Relaxed structures from a DFT study of La substituting for Hf at the (011) twin boundary in monoclinic HfO2

They can include metastable forms and reference structures, such as a clean host or a free molecule. Learned potentials proposed many of the starting structures, and made any amorphous part.

A periodic cell (107 Hf, 1 La and 216 O atoms, charge -1), relaxed in r2SCAN:
324
Lattice="9.3556 -7.3571 0 5.9847 7.3571 0 -0.0218 0.1695 32.8333" pbc="T T T"
O 4.989 -2.369 0.339
O 10.103 -2.368 0.339
O 5.86 4.989 0.34
Hf 8.058 -5.415 0.696
O 7.368 -3.308 0.679
O 12.481 -3.307 0.68
O 2.068 0.537 0.653
O 7.181 0.537 0.653
O 12.296 0.537 0.653
Hf 3.816 1.942 0.696
Hf 8.929 1.942 0.696
O 8.238 4.05 0.68
Hf 3.366 -1.279 0.883
Hf 8.479 -1.278 0.882
Hf 13.593 -1.278 0.884
O 9.787 -4.834 1.543
O 5.543 2.524 1.545
O 10.658 2.523 1.543
O 4.349 0.216 1.916
O 9.463 0.216 1.915
O 14.578 0.217 1.914
Hf 5.82 -3.198 2.192
Hf 10.933 -3.198 2.193
Hf 6.69 4.16 2.193
O 1.746 -1.271 2.427
O 6.859 -1.272 2.425
O 11.972 -1.272 2.426
O 6.956 -5.058 2.59
Hf 1.105 0.763 2.58
Hf 6.217 0.762 2.579
Hf 11.331 0.762 2.58
O 2.714 2.3 2.591
O 7.827 2.3 2.59
O 4.044 -2.311 2.696
O 9.158 -2.31 2.695
O 4.916 5.05 2.699
O 9.383 -5.835 4.137
O 5.139 1.523 4.138
O 10.254 1.52 4.137
O 6.453 -3.14 4.217
O 11.566 -3.139 4.219
O 7.32 4.218 4.217
Hf 2.938 -1.646 4.288
Hf 8.054 -1.646 4.288
Hf 13.164 -1.646 4.291
O 2.273 0.392 4.38
O 7.386 0.391 4.375
O 12.502 0.39 4.378
Hf 7.596 -5.003 4.649
Hf 8.466 2.35 4.647
Hf 3.352 2.352 4.651
O 8.744 -3.41 5.25
O 4.678 -1.055 5.193
O 9.796 -1.056 5.193
O 9.611 3.943 5.25
O 5.545 6.303 5.205
O 4.497 3.944 5.252
Hf 0.703 0.516 5.892
Hf 5.816 0.516 5.889
Hf 10.932 0.514 5.891
O 11.14 -4.896 6.143
O 6.899 2.458 6.134
O 12.009 2.452 6.133
Hf 5.389 -2.857 6.157
Hf 10.506 -2.853 6.164
Hf 6.258 4.5 6.159
O 1.841 -1.378 6.256
O 6.955 -1.374 6.256
O 12.07 -1.374 6.27
O 8.306 -5.936 6.445
O 4.059 1.411 6.449
O 9.17 1.402 6.44
O 4.241 -2.222 7.715
O 9.356 -2.23 7.72
O 5.101 5.119 7.729
O 1.345 0.548 7.904
O 6.46 0.56 7.904
O 11.575 0.552 7.915
Hf 7.156 -5.317 8.028
O 6.515 -3.275 8.029
Hf 2.905 2.035 8.031
Hf 8.032 2.04 8.024
O 7.383 4.087 8.034
O 11.638 -3.272 8.061
Hf 2.487 -1.334 8.287
Hf 7.599 -1.33 8.289
Hf 12.712 -1.324 8.316
O 13.866 0.246 8.946
O 4.654 2.612 8.943
O 9.798 2.591 8.907
O 8.902 -4.765 8.958
O 3.628 0.235 8.96
O 8.742 0.239 8.963
Hf 4.954 -3.172 9.533
Hf 10.056 -3.169 9.543
Hf 5.819 4.191 9.529
O 6.017 -1.213 9.776
O 11.136 -1.219 9.803
O 6.899 6.155 9.808
Hf 9.599 -6.533 9.916
Hf 5.364 0.824 9.891
Hf 10.485 0.824 9.892
O 6.963 2.321 9.941
O 3.153 -2.354 10.02
O 8.267 -2.336 10.019
O 1.839 2.293 9.951
O 12.086 2.31 9.952
O 13.461 -2.224 10.101
O 8.47 -6.016 11.527
O 4.241 1.458 11.454
O 9.359 1.497 11.456
O 5.576 -3.13 11.561
O 10.69 -3.147 11.568
Hf 2.095 -1.587 11.601
Hf 7.171 -1.606 11.599
O 6.432 4.229 11.582
Hf 12.257 -1.614 11.661
O 6.546 0.444 11.723
O 11.652 0.456 11.737
O 1.444 0.433 11.78
Hf 6.73 -5.005 11.999
Hf 2.472 2.359 11.989
Hf 7.597 2.37 11.971
O 3.957 -1.052 12.238
O 8.977 -1.027 12.252
O 7.88 -3.392 12.604
O 3.629 3.957 12.59
O 8.732 4.012 12.629
O 13.938 -1.086 12.805
Hf 4.936 0.442 13.283
Hf 9.997 0.451 13.271
Hf 9.264 -6.865 13.444
O 11.17 -1.351 13.418
O 10.295 -4.877 13.532
Hf 4.479 -2.755 13.5
O 6.233 -1.364 13.525
O 6.049 2.435 13.474
O 11.186 2.545 13.473
Hf 5.39 4.446 13.501
O 7.069 5.964 13.485
Hf 9.57 -2.754 13.559
O 3.361 1.58 13.803
O 8.402 1.566 13.818
O 13.487 1.47 13.902
O 3.861 -1.009 14.696
O 8.941 -1.004 14.711
O 5.639 -3.061 15.305
O 10.773 -3.099 15.315
Hf 1.97 -1.444 15.314
La 12.439 -1.117 15.308
O 14.677 -0.614 15.274
O 10.938 0.77 15.349
Hf 7.322 2.303 15.299
Hf 2.346 2.431 15.283
Hf 12.349 2.383 15.287
O 4.118 4.018 15.344
O 6.588 4.22 15.269
Hf 7.102 -1.444 15.375
O 6.101 0.544 15.398
O 1.341 0.597 15.381
O 8.156 -3.306 15.458
O 9.063 4.052 15.502
O 13.486 1.461 16.727
O 3.417 1.608 16.787
O 8.427 1.563 16.8
Hf 9.568 -2.932 17.012
Hf 5.332 4.408 17.033
Hf 9.238 -6.927 17.098
O 10.301 -4.923 17.137
Hf 4.405 -2.925 17.057
O 5.95 -1.432 17.136
O 6.924 5.856 17.137
O 11.004 -1.366 17.216
O 6.073 2.457 17.201
O 11.184 2.487 17.216
Hf 4.982 0.476 17.324
Hf 10.059 0.497 17.311
O 8.526 -1.103 17.437
O 3.515 -1.085 17.569
O 13.801 -1.14 17.668
O 7.955 -3.489 18.218
O 3.671 3.882 18.166
O 8.838 3.867 18.293
Hf 6.772 -5.07 18.63
Hf 2.474 2.295 18.608
Hf 7.605 2.317 18.654
O 1.414 0.394 18.817
Hf 7.14 -1.658 18.928
Hf 12.246 -1.648 18.933
O 6.505 0.401 18.864
O 11.629 0.428 18.873
O 10.685 -3.14 19.049
Hf 8.002 5.724 18.953
O 8.41 -6.194 19.097
O 5.592 -3.083 19.079
O 6.446 4.242 19.075
O 9.229 1.127 19.172
O 4.141 1.174 19.173
O 13.509 -2.066 20.496
O 3.316 -2.003 20.495
O 8.432 -2.011 20.467
Hf 9.603 -6.521 20.673
Hf 5.371 0.836 20.743
Hf 10.498 0.842 20.732
O 1.836 2.28 20.654
O 6.946 2.289 20.674
O 12.065 2.301 20.659
O 11.15 -1.185 20.839
O 6.908 6.18 20.837
O 6.051 -1.175 20.857
Hf 10.055 -3.145 21.046
Hf 4.941 -3.129 21.059
Hf 5.803 4.216 21.066
O 8.811 -4.693 21.455
O 4.577 2.663 21.502
O 9.685 2.671 21.471
O 13.943 0.291 21.813
O 3.732 0.291 21.867
O 8.851 0.294 21.865
Hf 2.496 -1.25 22.295
Hf 7.621 -1.252 22.291
Hf 12.728 -1.257 22.288
O 6.51 -3.213 22.529
O 11.617 -3.216 22.526
O 7.38 4.149 22.532
Hf 7.178 -5.241 22.584
Hf 2.92 2.11 22.596
Hf 8.049 2.118 22.599
O 1.366 0.648 22.719
O 6.489 0.658 22.726
O 11.599 0.656 22.715
O 9.253 -2.362 22.88
O 4.14 -2.348 22.896
O 5.02 5.024 22.893
O 8.412 -5.651 24.153
O 4.167 1.712 24.166
O 9.291 1.722 24.164
O 1.839 -1.296 24.338
O 6.951 -1.295 24.33
O 12.063 -1.296 24.328
Hf 5.389 -2.752 24.428
Hf 10.499 -2.752 24.422
Hf 6.261 4.607 24.432
O 11.159 -4.781 24.522
O 6.923 2.579 24.527
O 12.035 2.576 24.522
Hf 0.705 0.618 24.73
Hf 5.815 0.621 24.735
Hf 10.933 0.62 24.732
O 4.593 -0.929 25.192
O 9.7 -0.929 25.177
O 5.463 6.428 25.192
O 8.865 -3.304 25.572
O 4.624 4.054 25.577
O 9.741 4.055 25.585
Hf 7.626 -4.853 25.969
Hf 3.382 2.506 25.973
Hf 8.499 2.507 25.975
O 2.269 0.549 26.201
O 7.382 0.548 26.2
O 12.496 0.547 26.198
Hf 2.945 -1.467 26.295
Hf 8.057 -1.468 26.291
Hf 13.17 -1.469 26.293
O 6.489 -2.926 26.391
O 11.598 -2.926 26.389
O 7.358 4.431 26.394
O 9.24 -5.986 26.564
O 4.997 1.372 26.569
O 10.11 1.363 26.567
O 4.18 -1.754 27.893
O 9.293 -1.756 27.888
O 5.049 5.599 27.891
O 6.982 -4.892 27.983
O 2.74 2.467 27.986
O 7.855 2.465 27.987
Hf 1.183 1.024 28.082
Hf 6.297 1.023 28.084
Hf 11.411 1.023 28.082
O 1.806 -1.029 28.194
O 6.92 -1.03 28.192
O 12.033 -1.03 28.192
Hf 5.812 -2.922 28.394
Hf 10.925 -2.922 28.394
Hf 6.683 4.436 28.397
O 9.71 -4.49 28.762
O 5.47 2.867 28.765
O 10.582 2.867 28.761
O 9.093 -6.873 29.539
O 4.853 0.485 29.543
O 9.966 0.484 29.541
Hf 3.333 -1.1 29.749
Hf 8.446 -1.1 29.746
Hf 13.559 -1.1 29.748
O 7.358 -3.077 29.851
O 12.471 -3.076 29.853
O 2.357 0.8 29.906
O 7.472 0.799 29.907
O 12.584 0.8 29.906
O 8.229 4.282 29.854
Hf 8.131 -5.044 29.982
Hf 3.888 2.313 29.983
Hf 9.002 2.313 29.983
O 4.962 -2.167 30.267
O 10.074 -2.168 30.265
O 5.832 5.191 30.268
O 9.514 -4.676 31.516
O 5.271 2.681 31.519
O 10.386 2.681 31.517
O 2.192 -1.184 31.644
O 7.307 -1.184 31.642
O 12.419 -1.184 31.643
O 6.897 -4.901 31.726
Hf 6.099 -2.98 31.738
Hf 11.212 -2.98 31.738
Hf 1.181 0.815 31.662
Hf 6.294 0.815 31.661
Hf 11.408 0.815 31.662
O 2.655 2.457 31.727
O 7.768 2.457 31.726
Hf 6.97 4.377 31.739
O 4.419 0.376 32.286
O 9.533 0.378 32.285
O 14.646 0.377 32.284

A periodic cell (108 Hf and 216 O atoms), relaxed in r2SCAN:
324
Lattice="9.3556 -7.3571 0 5.9847 7.3571 0 -0.0218 0.1695 32.8333" pbc="T T T"
O 4.994 -2.366 0.344
O 10.107 -2.366 0.344
O 5.865 4.991 0.344
Hf 8.062 -5.412 0.705
O 7.371 -3.303 0.684
O 12.485 -3.303 0.684
O 2.075 0.539 0.661
O 7.189 0.539 0.661
O 12.302 0.539 0.661
Hf 3.82 1.946 0.705
Hf 8.933 1.946 0.705
O 8.243 4.054 0.684
Hf 3.371 -1.277 0.888
Hf 8.484 -1.277 0.888
Hf 13.598 -1.277 0.888
O 9.793 -4.833 1.547
O 5.551 2.525 1.547
O 10.665 2.525 1.547
O 4.356 0.217 1.923
O 9.469 0.217 1.923
O 14.583 0.217 1.923
Hf 5.826 -3.195 2.197
Hf 10.939 -3.195 2.197
Hf 6.697 4.163 2.197
O 1.752 -1.269 2.434
O 6.865 -1.269 2.434
O 11.978 -1.269 2.434
O 6.962 -5.053 2.599
Hf 1.109 0.764 2.586
Hf 6.222 0.764 2.586
Hf 11.336 0.764 2.586
O 2.72 2.304 2.599
O 7.833 2.304 2.599
O 4.05 -2.309 2.704
O 9.164 -2.309 2.704
O 4.921 5.048 2.704
O 9.39 -5.831 4.148
O 5.148 1.526 4.149
O 10.262 1.526 4.149
O 6.459 -3.136 4.228
O 11.573 -3.136 4.228
O 7.331 4.221 4.228
Hf 2.948 -1.642 4.294
Hf 8.061 -1.642 4.294
Hf 13.175 -1.642 4.294
O 2.281 0.394 4.385
O 7.395 0.394 4.385
O 12.508 0.394 4.385
Hf 7.601 -5.004 4.655
Hf 3.359 2.354 4.655
Hf 8.472 2.354 4.655
O 4.689 -1.053 5.203
O 9.802 -1.053 5.203
O 5.56 6.304 5.203
O 8.745 -3.409 5.268
O 4.503 3.949 5.268
O 9.617 3.949 5.268
Hf 0.712 0.519 5.898
Hf 5.826 0.519 5.898
Hf 10.939 0.519 5.898
O 11.149 -4.897 6.148
O 6.907 2.46 6.148
O 12.02 2.46 6.148
Hf 5.398 -2.852 6.162
Hf 10.511 -2.852 6.162
Hf 6.269 4.505 6.162
O 1.852 -1.368 6.272
O 6.965 -1.368 6.272
O 12.078 -1.368 6.272
O 8.306 -5.951 6.457
O 4.064 1.406 6.457
O 9.178 1.406 6.457
O 4.259 -2.212 7.738
O 9.372 -2.212 7.738
O 5.13 5.145 7.738
O 1.358 0.561 7.923
O 6.472 0.561 7.923
O 11.585 0.561 7.923
Hf 7.168 -5.311 8.033
O 6.53 -3.266 8.047
O 11.644 -3.266 8.047
Hf 2.925 2.046 8.033
Hf 8.039 2.046 8.033
O 7.401 4.091 8.047
Hf 2.498 -1.326 8.297
Hf 7.611 -1.326 8.297
Hf 12.725 -1.326 8.297
O 8.933 -4.755 8.927
O 4.691 2.602 8.927
O 9.805 2.602 8.927
O 3.635 0.247 8.992
O 8.748 0.247 8.992
O 13.861 0.247 8.992
Hf 4.964 -3.16 9.54
Hf 10.078 -3.16 9.54
Hf 5.836 4.197 9.54
O 6.042 -1.2 9.809
O 11.155 -1.2 9.809
O 6.913 6.157 9.809
Hf 9.618 -6.521 9.901
Hf 5.376 0.836 9.901
Hf 10.489 0.836 9.901
O 3.175 -2.333 10.046
O 8.288 -2.333 10.046
O 1.864 2.33 9.967
O 6.977 2.33 9.967
O 12.091 2.33 9.967
O 4.046 5.024 10.046
O 8.515 -5.854 11.491
O 4.273 1.503 11.491
O 9.387 1.503 11.491
O 5.603 -3.111 11.596
O 10.717 -3.11 11.596
Hf 2.101 -1.57 11.609
Hf 7.214 -1.57 11.609
Hf 12.328 -1.57 11.609
O 6.475 4.247 11.596
O 1.458 0.463 11.761
O 6.572 0.463 11.761
O 11.685 0.463 11.761
Hf 6.739 -4.969 11.997
Hf 2.497 2.389 11.997
Hf 7.611 2.388 11.997
O 3.968 -1.024 12.271
O 9.081 -1.024 12.271
O 14.195 -1.024 12.271
O 7.885 -3.331 12.648
O 3.643 4.027 12.648
O 8.757 4.026 12.648
Hf 9.195 -6.887 13.306
Hf 4.953 0.47 13.306
Hf 10.066 0.47 13.306
O 10.308 -4.86 13.511
Hf 4.504 -2.752 13.49
Hf 9.617 -2.752 13.49
O 6.248 -1.345 13.534
O 11.361 -1.345 13.534
O 6.065 2.497 13.511
O 11.179 2.497 13.511
Hf 5.375 4.606 13.489
O 7.119 6.012 13.534
O 7.572 -5.798 13.851
O 3.33 1.56 13.851
O 8.443 1.56 13.851
O 3.876 -1.021 14.738
O 8.989 -1.021 14.738
O 14.103 -1.022 14.738
O 5.639 -3.097 15.294
O 10.753 -3.097 15.294
Hf 2.203 2.341 15.288
Hf 7.316 2.341 15.288
Hf 12.429 2.341 15.288
O 6.511 4.26 15.294
Hf 2.001 -1.456 15.357
Hf 7.114 -1.456 15.357
Hf 12.227 -1.456 15.357
O 0.992 0.544 15.385
O 6.105 0.544 15.385
O 11.219 0.544 15.385
O 8.134 -3.322 15.519
O 3.891 4.035 15.52
O 9.005 4.035 15.519
O 7.584 -5.829 16.764
O 3.342 1.528 16.764
O 8.455 1.528 16.764
Hf 4.413 -2.952 17.041
Hf 9.526 -2.952 17.041
Hf 5.284 4.405 17.041
O 5.952 -1.442 17.121
O 11.065 -1.442 17.122
O 6.823 5.915 17.121
O 10.303 -4.917 17.177
O 6.061 2.44 17.177
O 11.175 2.44 17.177
Hf 9.214 -6.897 17.28
Hf 4.972 0.46 17.28
Hf 10.086 0.46 17.28
O 3.461 -1.123 17.497
O 8.574 -1.123 17.497
O 13.688 -1.123 17.497
O 7.955 -3.505 18.274
O 3.713 3.852 18.274
O 8.826 3.852 18.274
Hf 6.738 -5.073 18.631
Hf 2.495 2.285 18.631
Hf 7.609 2.285 18.631
O 1.384 0.391 18.838
O 6.498 0.391 18.838
O 11.611 0.391 18.838
Hf 7.125 -1.661 18.943
Hf 12.239 -1.661 18.943
Hf 7.996 5.696 18.943
O 5.568 -3.105 19.048
O 10.682 -3.105 19.048
O 6.44 4.252 19.048
O 8.368 -6.239 19.143
O 4.126 1.118 19.143
O 9.239 1.118 19.143
O 3.311 -2.004 20.469
O 8.424 -2.004 20.469
O 13.538 -2.004 20.469
O 1.823 2.285 20.644
O 6.936 2.285 20.644
O 12.05 2.285 20.644
Hf 9.606 -6.527 20.731
Hf 5.364 0.83 20.731
Hf 10.477 0.83 20.731
O 6.04 -1.185 20.836
O 11.153 -1.185 20.836
O 6.911 6.172 20.836
Hf 4.925 -3.143 21.054
Hf 10.038 -3.143 21.054
Hf 5.796 4.214 21.054
O 8.797 -4.692 21.454
O 4.555 2.665 21.454
O 9.669 2.665 21.454
O 3.724 0.291 21.855
O 8.838 0.291 21.855
O 13.951 0.291 21.855
Hf 2.494 -1.256 22.294
Hf 7.607 -1.255 22.294
Hf 12.72 -1.256 22.294
O 6.499 -3.215 22.513
O 11.612 -3.215 22.513
O 7.37 4.142 22.513
Hf 7.165 -5.242 22.599
Hf 2.923 2.116 22.599
Hf 8.037 2.116 22.599
O 1.361 0.658 22.707
O 6.475 0.658 22.707
O 11.588 0.658 22.707
O 4.132 -2.359 22.877
O 9.245 -2.359 22.877
O 5.003 4.998 22.877
O 8.412 -5.635 24.151
O 4.17 1.722 24.151
O 9.283 1.723 24.152
O 1.827 -1.294 24.32
O 6.94 -1.294 24.32
O 12.054 -1.294 24.321
Hf 5.379 -2.752 24.429
Hf 10.492 -2.752 24.429
Hf 6.25 4.605 24.429
O 11.159 -4.779 24.515
O 6.916 2.578 24.515
O 12.03 2.578 24.515
Hf 0.695 0.619 24.734
Hf 5.808 0.619 24.734
Hf 10.921 0.619 24.734
O 4.578 -0.928 25.173
O 9.691 -0.928 25.173
O 5.449 6.429 25.173
O 8.86 -3.301 25.574
O 4.618 4.056 25.574
O 9.731 4.056 25.574
Hf 7.619 -4.851 25.974
Hf 3.377 2.507 25.974
Hf 8.49 2.507 25.974
O 2.262 0.549 26.192
O 7.375 0.549 26.192
O 12.489 0.549 26.192
Hf 2.938 -1.467 26.297
Hf 8.051 -1.467 26.297
Hf 13.165 -1.467 26.297
O 6.479 -2.922 26.384
O 11.592 -2.922 26.384
O 7.35 4.435 26.384
O 9.233 -5.99 26.559
O 4.991 1.367 26.559
O 10.104 1.367 26.559
O 4.176 -1.755 27.885
O 9.289 -1.755 27.885
O 5.047 5.603 27.885
O 6.975 -4.889 27.98
O 2.733 2.468 27.98
O 7.846 2.468 27.98
Hf 1.176 1.025 28.085
Hf 6.29 1.025 28.085
Hf 11.403 1.025 28.085
O 1.804 -1.027 28.19
O 6.917 -1.027 28.19
O 12.031 -1.027 28.19
Hf 5.806 -2.921 28.397
Hf 10.92 -2.921 28.397
Hf 6.677 4.436 28.397
O 9.702 -4.488 28.754
O 5.46 2.869 28.754
O 10.573 2.869 28.754
O 9.083 -6.871 29.531
O 4.841 0.486 29.531
O 9.954 0.486 29.531
Hf 3.329 -1.097 29.748
Hf 8.443 -1.097 29.748
Hf 13.556 -1.097 29.748
O 7.354 -3.076 29.851
O 12.467 -3.076 29.851
O 2.35 0.805 29.907
O 7.463 0.805 29.907
O 12.577 0.805 29.907
O 8.225 4.281 29.851
Hf 8.131 -5.042 29.987
Hf 3.889 2.315 29.987
Hf 9.002 2.315 29.987
O 4.96 -2.165 30.264
O 10.073 -2.165 30.264
O 5.831 5.192 30.264
O 9.524 -4.672 31.509
O 5.281 2.685 31.509
O 10.395 2.685 31.509
O 2.196 -1.181 31.643
O 7.31 -1.181 31.643
O 12.423 -1.181 31.643
O 6.904 -4.897 31.734
Hf 6.099 -2.977 31.74
Hf 11.212 -2.977 31.74
Hf 1.187 0.82 31.671
Hf 6.301 0.82 31.671
Hf 11.414 0.82 31.671
O 2.662 2.46 31.734
O 7.776 2.46 31.734
Hf 6.97 4.38 31.74
O 4.426 0.385 32.29
O 9.539 0.385 32.29
O 14.653 0.385 32.29
